Simulation summary

At the DFT-PBEsol level, Ti4GaC2Se in P-6m2 shows a volume of 13 Å³ per atom.
According to DFT-PBEsol, Ba₃LaY₃O₉ in R3 has a volume of 17 Å³ per atom.